Calculated properties

When NaAl2BiO6 in R3 is calculated with MACE-MPA-0 (machine-learned potential), the B0 is 145 GPa. We ran GGA-PBEsol on HfTiNi3W in R3m and found that its B0 is 203 GPa. When monoclinic ZnGa2S2Te2 in C2, monoclinic is calculated with PET-OMAD-S+D3(BJ) (machine-learned potential), the B0 is 45 GPa. When tetragonal Ba2MoZnN in P4/mmm, tetragonal is calculated with GGA-PBEsol, the B0 is 52 GPa.